{"compound": "aqueous cleavage of the Si-O bond of Si(OH)2-O in the ring Si(OH)2O(SiH2O)2 (a cluster model of strained SiO2) by HF with H3O⁺", "system": "3 extra explicit H2O, [preassociated etchant] = 1 M, associative mechanism", "method": "r²SCAN-D4/SMD//B3LYP-D4", "remark": "this method missed its lab check", "Gibbs energy barrier at 25 °C (largest rise from the reactants or any minimum reached first) [kJ/mol]": 60.9, "log10 of the Eyring rate per bond in s⁻¹ (25 °C, 1 mol/L of preassociated etchant)": 2.1}
{"compound": "Ti-N cleavage by aqueous HF2⁻ etchant on surface-oxidized Ti nitride (surface cluster model Ti(OH)3-NHTi(OH)3)", "system": "microsolvated by 3 extra waters, 1 mol/L etchant, metal binds the entering ligand first", "method": "ωB97M-V/SMD//B3LYP-D4", "remark": "this method missed its lab check; the metal has fewer neighbors than in many solids, so may react far more easily than its film; the metal may hold too few waters; ωB97M-V's barriers on metals are below measured ones; forms with a further bridge, which can be much lower, were left out", "Gibbs energy barrier at 25 °C (largest rise from the reactants or any minimum reached first) [kJ/mol]": 38.3, "log10 of the Eyring rate per bond in s⁻¹ (25 °C, 1 mol/L of etchant)": 6.1}
{"compound": "aqueous cleavage of the Si-O bond of Si(OH)3-OSi(OH)3 (a cluster model of SiO2) by water (helped by NH4⁺)", "system": "3 added explicit waters, c(etchant) = 1 mol/L, associative path instead of the lowest path located", "method": "ωB97M-V/C-PCM//B3LYP-D4", "remark": "this method missed its lab check", "Gibbs energy barrier at 25 °C (largest rise from the reactants or any minimum reached first) [kJ/mol]": 93.6}
{"compound": "aqueous cleavage of the Si-O bond of Si(OSi(OH)3)(OH)2-OSi(OH)3 (a cluster model of SiO2) by acid hydrolysis with H3O⁺", "system": "explicit solvation by 3 further H2O, 1 mol dm⁻³ etchant, by an associative mechanism", "method": "ωB97M-V/C-PCM//B3LYP-D4", "remark": "this method missed its lab check; probably too high, as the hydronium must stay beside the bond", "Gibbs energy barrier at 25 °C (largest rise from the reactants or any minimum reached first) [kJ/mol]": 77.9, "log10 of the Eyring rate per bond in s⁻¹ (25 °C, 1 mol/L of etchant)": -0.9}
{"compound": "breaking of the Sn-O bond in a cluster model of SnO2, Sn(OH)3-OSn(OH)3, on reaction with HBr in the aqueous phase", "system": "3 more waters included explicitly, 1 mol dm⁻³ etchant with its components already associated, metal first takes up the new ligand", "method": "PBE0-D3(BJ)/SMD//B3LYP-D4", "remark": "this method missed its lab check; the metal has fewer neighbors than in many solids, so may react far more easily than its film; the metal may hold too few waters; ωB97M-V's barriers on metals are below measured ones; forms with a further bridge, which can be much lower, were left out", "Gibbs energy barrier at 25 °C (largest rise from the reactants or any minimum reached first) [kJ/mol]": 43.9, "log10 of the Eyring rate per bond in s⁻¹ (25 °C, 1 mol/L of preassociated etchant)": 5.1}
{"compound": "aqueous oxidation of the Si-Si bond of SiH-Si at a corner of a ten-atom cage cut from silicon and capped with H, as on a (111) face (a cluster model of silicon) by peracetic acid", "system": "3 extra explicit waters, c(etchant) = 1 mol/L, oxidation in one step", "method": "PBE0-D3(BJ)/SMD//B3LYP-D4", "remark": "this method missed its lab check", "Gibbs energy barrier at 25 °C (largest rise from the reactants or any minimum reached first) [kJ/mol]": 106.0, "log10 of the Eyring rate per bond in s⁻¹ (25 °C, 1 mol/L of etchant)": -5.8}
{"compound": "the aqueous cleavage of the Si-N bond of Si(NH2)3-N(CH3)SiH3 (a cluster model of SiCN) by water (helped by H3PO4)", "system": "3 further explicit waters, etchant at 1 mol/L, associative path", "method": "ωB97M-V/SMD//B3LYP-D4", "remark": "this method missed its lab check; probably overstates the barrier, as another protonated group would leave first; rough, as its top isn't a saddle; B3LYP-D4 and ωB97M-V disagree, so the saddle may be misplaced; ωB97M-V's Si-N barriers are far below those from measured etch rates", "Gibbs energy barrier at 25 °C (largest rise from the reactants or any minimum reached first) [kJ/mol]": 80.2, "log10 of the Eyring rate per bond in s⁻¹ (25 °C, 1 mol/L of etchant)": -1.2}
{"compound": "Si–N scission reaction between F⁻ and a water-solvated silicon nitride cluster (Si(NHSiH3)(OH)2-NHSiH3)", "system": "explicit solvation by 3 further H2O, 1 mol dm⁻³ etchant, by an associative mechanism", "method": "PBE0-D3(BJ)/SMD//B3LYP-D4", "remark": "this method missed its lab check; ωB97M-V's Si-N barriers are far below those from measured etch rates", "Gibbs energy barrier at 25 °C (largest rise from the reactants or any minimum reached first) [kJ/mol]": 64.1, "log10 of the Eyring rate per bond in s⁻¹ (25 °C, 1 mol/L of etchant)": 1.6}
{"compound": "cleavage of the Ge–Si bond by aqueous OH⁻ in the Ge(OH)2F-SiH3 cluster model of SiGe", "system": "explicit solvation by 3 further H2O, 1 mol dm⁻³ etchant, by an associative mechanism", "method": "LC-ωPBE-D3(BJ)/SMD//B3LYP-D4", "remark": "this method missed its lab check; ωB97M-V's barriers for Ge and SiGe are far above those from measured etch rates", "Gibbs energy barrier at 25 °C (largest rise from the reactants or any minimum reached first) [kJ/mol]": 124.2, "log10 of the Eyring rate per bond in s⁻¹ (25 °C, 1 mol/L of etchant)": -9.0}
{"compound": "Ge-Ge bond oxidation by HO2⁻ in water (Ge cluster model GeH(OH)2-GeH3)", "system": "with 3 extra water molecules treated explicitly, 1 mol L⁻¹ etchant, oxidation via a multistep mechanism", "method": "PBE0-D3(BJ)/SMD//B3LYP-D4", "remark": "this method missed its lab check; ωB97M-V's barriers for Ge and SiGe are far above those from measured etch rates", "Gibbs energy barrier at 25 °C (largest rise from the reactants or any minimum reached first) [kJ/mol]": 71.3, "log10 of the Eyring rate per bond in s⁻¹ (25 °C, 1 mol/L of etchant)": 0.3}
{"compound": "the aqueous cleavage of the Ge-Si bond of GeH3-SiH3 (a cluster model of SiGe) by HF2⁻", "system": "3 further explicit waters, etchant at 1 mol/L, direct path with no adduct", "method": "ωB97M-V/C-PCM//B3LYP-D4", "remark": "this method missed its lab check; ωB97M-V's barriers for Ge and SiGe are far above those from measured etch rates", "Gibbs energy barrier at 25 °C (largest rise from the reactants or any minimum reached first) [kJ/mol]": 166.7, "log10 of the Eyring rate per bond in s⁻¹ (25 °C, 1 mol/L of etchant)": -16.4}
{"compound": "the aqueous cleavage of the Ge-N bond of Ge(OH)3-NH2 (a cluster model of the oxidised surface of a nitride of Ge) by H3PO4", "system": "3 further explicit waters, etchant at 1 mol/L, associative path", "method": "ωB97M-V/SMD//B3LYP-D4", "remark": "this method missed its lab check", "Gibbs energy barrier at 25 °C (largest rise from the reactants or any minimum reached first) [kJ/mol]": 41.9, "log10 of the Eyring rate per bond in s⁻¹ (25 °C, 1 mol/L of etchant)": 5.5}